DFT results

formula  case  theory  remark  result
initially clean buckled-dimer Si(100)-p(2×2) with 13.5 F atoms added per nm²  one impact of a neutral 50 eV Ar atom, incident at 30° from the normal, on a line that passes 1.53 Å from F 1.0 Å above the top and 1.74 Å from F 0.9 Å above the top, slab at 0 K, depths below the host's highest atom, negative above it  r2SCAN molecular dynamics  one trajectory, not a mean  instantaneous penetration depth of the projectile at 0.8 fs -4.18 Å; instantaneous penetration depth of the projectile at 5 fs -3.62 Å; instantaneous penetration depth of the projectile at 9.2 fs -3.05 Å; instantaneous penetration depth of the projectile at 13.5 fs -2.50 Å; instantaneous penetration depth of the projectile at 17.9 fs -1.97 Å; instantaneous penetration depth of the projectile at 22.3 fs -1.47 Å
Mo(110)-(2×1)-O, 0.5 ML O in threefold hollow sites  one impact of a neutral 50 eV Ar atom, incident at 55° from the normal, on a line that passes 1.28 Å from O 1.1 Å above the top and 1.56 Å from Mo at the top, slab at 0 K, depths below the host's highest atom, negative above it  r2SCAN molecular dynamics  one trajectory, not a mean  instantaneous penetration depth of the projectile at 26.8 fs -2.17 Å; instantaneous penetration depth of the projectile at 31.5 fs -1.99 Å; instantaneous penetration depth of the projectile at 50.7 fs -1.70 Å; instantaneous penetration depth of the projectile at 61.7 fs -1.96 Å; instantaneous penetration depth of the projectile at 80.2 fs -3.00 Å; instantaneous penetration depth of the projectile at 104 fs -4.54 Å
a-Si3N4 with F and NH after structural rearrangement  one impact of a neutral 35 eV Ar atom, incident along the normal, on a line that passes 1.77 Å from H 0.7 Å above the top and 1.30 Å from N at the top, slab at 0 K, depths below the host's highest atom, negative above it  r2SCAN molecular dynamics  one trajectory, not a mean; a learned potential made the glass  instantaneous penetration depth of the projectile at 1 fs -3.12 Å; instantaneous penetration depth of the projectile at 6 fs -2.47 Å; instantaneous penetration depth of the projectile at 11 fs -1.82 Å; instantaneous penetration depth of the projectile at 16.3 fs -1.17 Å; instantaneous penetration depth of the projectile at 22.1 fs -0.54 Å; instantaneous penetration depth of the projectile at 29.1 fs 0.03 Å